First-principles data

r2SCAN run on Ra2Ru7O18 (space group P-1) finished: mean atoms-in-molecules (AIM) basin volume for Ra = 25.1 Å^3, mean atoms-in-molecules (AIM) basin volume for Ru = 10.3 Å^3, mean atoms-in-molecules (AIM) basin volume for O = 11.7 Å^3
r2SCAN run on Pt8Cu3B2 (space group C2/m) finished: interband ε2 at 3 eV = 15, interband ε2 at 5 eV = 7.0
r2SCAN+rVV10 run on MgBeTe2 (space group P-4m2) finished: bulk modulus B = 48 GPa
r2SCAN run on ErFeC2 (space group Amm2) finished: ΔHf = -0.31 eV per atom
r2SCAN run on Ta3CuAl2C (space group Fd-3m) finished: interband ε2 at 0.5 eV = 57, interband ε2 at 0.75 eV = 40, interband ε2 at 1 eV = 41, interband ε2 at 1.25 eV = 37, interband ε2 at 1.5 eV = 33, interband ε2 at 2 eV = 16
r2SCAN run on LaEu2Rh (space group Cmcm) finished: g(EF) = 0.59 per eV per atom
r2SCAN run on Sr4HfTi3O12 (space group Cmmm) finished: mh* along c = 1.8 m_0, hole eff. mass (a direction) = 2.4 m_0, effective mass of holes in the b direction = 2.5 m_0
r2SCAN run on SrMg2ZnSi (space group I4mm) finished: plasma energy ħω_p = 4.14 eV, root-mean-square Fermi velocity = 7.02 ×10⁵ m/s, electrical resistivity times electron MFP = 21.0 ×10⁻¹⁶ Ω m², minimum plasma frequency = 3.68 eV, ωp,max = 4.35 eV, ρλ along the most favorable axis = 19.6 ×10⁻¹⁶ Ω m²